Simulation summary

CsIn4Br5 (I4/m), on the lattice of CsIn4I5; DFT-PBEsol; calculated minimum direct band gap: 2.205 eV
AuCuInGaTe4 (I-4); optB88-vdW; cell volume per atom: 31.8 Å3/atom